ZnO(10-10) covered by Pt2Ga3 was studied in r2SCAN with HSE06 band edges (remark: this method failed its lab check), where its electron barrier equals -0.01 eV and its hole barrier equals 2.51 eV.
Within r2SCAN+rVV10 with HSE06 band edges, a film of Pt(001) on zircon-type HfSiO4(101) is found to have an electron barrier of 4.29 eV.
the Pt(100)/monolayer SnS2 contact was studied in r2SCAN+rVV10 with HSE06 band edges (remark: the sheet didn't stay whole; this method failed a lab check: a barrier's change between two contacts, against spectra), where its electron barrier equals 0.36 eV and its hole barrier equals 2.103 eV.
a film of Zn(0001) on zircon-type HfSiO4(100) was studied in r2SCAN+rVV10 with HSE06 band edges, where its electron barrier equals 1.94 eV.
Within r2SCAN with HSE06 band edges, In2AsP(110) covered by HfNi2Ga (remark: this method failed its lab check) is found to have an electron barrier of -0.17 eV and a hole barrier of 0.92 eV.
Within r2SCAN+rVV10 with HSE06 band edges, a Hf2Si(001) contact on KCl(100) (remark: this method failed a lab check: a barrier's change between two metals on one substrate) is found to have an electron barrier of 0.98 eV and a hole barrier of 5.62 eV.
Ti3Pt on AlGaSb2(110) was studied in r2SCAN with HSE06 band edges (remark: this method failed its lab check), where its electron barrier equals 0.43 eV and its hole barrier equals 0.42 eV.
Within r2SCAN+rVV10 with HSE06 band edges, a film of Zn(0001) on lithiophosphate-type Li3PO4(110) is found to have an electron barrier of 4.56 eV.
Within r2SCAN with HSE06 band edges, AlGaN2(000-1) covered by VRh (remark: this method failed its lab check) is found to have an electron barrier of 1.88 eV and a hole barrier of 2.30 eV.
Within r2SCAN with HSE06 band edges, TiCu on GaN(000-1) (remark: this method failed its lab check) is found to have an electron barrier of -0.15 eV and a hole barrier of 3.30 eV.
CdS(0001) covered by NiSi2 was studied in r2SCAN with HSE06 band edges (remark: this method failed a lab check: a barrier's change between two contacts on one III–V crystal; this method failed a lab check: a barrier's change between two nitrides or other such compounds on Si or Ge), where its electron barrier equals 0.29 eV and its hole barrier equals 1.87 eV.
Within r2SCAN+rVV10 with HSE06 band edges, a BaPd(010) contact on cubic LaAlO3(110) (remark: this method failed a lab check: a barrier's change between two metals on one substrate) is found to have an electron barrier of 0.24 eV and a hole barrier of 4.63 eV.